DFT results

crystal & symmetry & case & theory & remark & DOS within ~0.2 eV of E$_{F}$ [states/eV per atom] \\
\hline
Hf2ZnC & R-3m & (11-20) surface, 4.9 Å film & r²SCAN & - & 0.902 \\
CoAgCu$_{5}$ & R3m & (11-20)-oriented surface, d$_{slab}$ = 6.5 Å & r²SCAN & doubtful & 0.396 \\